WC gives the (010) surface of TaGaSrO5 (space group C2/c) (film thickness 9.2 Å) a VBM depth below vacuum of 5.41 eV.